Computed values

With DFT-r2SCAN, we obtain for an O vacancy holding one H in amorphous In-Ge oxide (In:Ge = 5:1) (total charge 0, r(H–In)₁ = 1.89 Å, r(H–In)₂ = 2.03 Å, r(H···O) = 2.74 Å to the nearest O) (remark: a learned potential made the glass) a Bader charge of H of -0.44 e.

With DFT-r2SCAN, we obtain for single hydrogen atom at an oxygen vacancy site in amorphous In-Al-Zn oxide, cation ratio In:Al:Zn = 3:1:2 (total charge 0, r(H–In)₁ = 1.93 Å, r(H–In)₂ = 2.03 Å, r(H···O) = 2.60 Å to the nearest O) (remark: a learned potential made the glass) a Bader charge of H of -0.50 e.